We ran PBEsol ΔSCF on r2SCAN+rVV10 geometries on an N atom (bonded to 2 C and Sn; N-C 1.45 Å, N-Sn 2.07 Å) of intact adsorbed Sn(NMe2)4 on clean cubic TaN(100) in a distorted geometry (adsorbed at a surface density of 0.65 × 10¹⁴ per cm²) (remark: not checked against measurements; the thin slab distorts; the surface is metastable, as it has a lower form; the slab is probably too thin, so it may be 0.4 eV off; at best metastable, as a reacted form is lower; the hole is probably overscreened in this small cell; a charge-transfer final state, so the main line may lie higher) and found that its N 1s BE shift vs. N bonded to 2 C and Sn in Sn(NMe2)4(g) (WF of adsorbate-free surface added) is -1.19 eV.
We ran r2SCAN ΔSCF on r2SCAN+rVV10 geometries on an N atom (bonded to N, and to N of the surface) of intact adsorbed N2O on bare (10-10) face of GaN (adsorbed at a surface density of 1.01 × 10¹⁴ per cm²) (remark: not checked against measurements) and found that its N 1s binding energy shift relative to N bonded to N in gas-phase N2O is -3.81 eV, its initial-state (IS) contribution to the N 1s core-electron binding energy (CEBE) shift from N bound to another N atom in gaseous N2O is -0.69 eV and its final-state part of ΔBE(N 1s) vs. N bonded to N in N2O(g) is -3.12 eV.